## hydroxylated α-quartz SiO2(10-10) with 7.6 vicinal Si–OH per nm², band of the Si-O stretch of OH bonded to Si (mixed with the motion of the slab's own bonds; the highest in wavenumber of 3 such; one mode per cell) at the reacting site after the step O-H* + HfCl4 → O-HfCl3* + HCl, A_cell = 1.3 nm²
rev-vdW-DF2 results
remark: such values missed their lab check in r2SCAN+rVV10; the product may have lower forms
harmonic vibrational frequency: 955 1/cm

## adsorbate-free Ru(0001), loss peak (mostly the C-O stretch of CO bonded to W; the higher in wavenumber of 2 such) in the infrared difference spectrum (after less before, reacting groups only, field normal to the surface, 20 cm-1 line width) of the step W(CO)5* → W(CO)4* + CO* (earlier: W(CO)6 dissociates at its bond to CO), A_cell = 1.0 nm²
r2SCAN+rVV10 results
remark: such values missed their lab check in r2SCAN+rVV10; the product may have lower forms
harmonic vibrational frequency: 2111 1/cm